r2SCAN meta-GGA predicts that S on W sites at the (211) twin boundary in C11b WSi2 (substitutional at a W site 0.8 Å from the GB plane, one solute per 0.85 nm²) (remark: not checked against measurements; the solute relaxes over 1 Å off that site) has a segregation energy from a substitutional site in bulk WSi2 (negative if bound) of -2.35 eV.